When a Ga-on-N antisite defect in GaN (spin-polarized, total moment 2 μB at charge state 0 and 1 μB at charge state -1) is calculated with HSE06 + one-dimensional multiphonon theory (remark: from an extrapolated curve; other routes probably dominate; such values missed their lab check badly, and real capture can be far faster), the σ_n(T = 300 K) for direct multiphonon capture of an electron at a defect of charge 0 is 7.5e-17 cm², the σ_n(T = 150 K) for direct multiphonon capture of an electron at a defect of charge 0 is 1.2e-16 cm², the σ_n(T = 450 K) for direct multiphonon capture of an electron at a defect of charge 0 is 5.5e-17 cm², the electron capture coefficient C_n at 300 K by direct multiphonon capture, initial charge state 0 is 2e-09 cm³/s and the apparent activation energy for thermally activated electron capture, from σ_n(T) near 300 K, capture at charge 0 is -0.02 eV.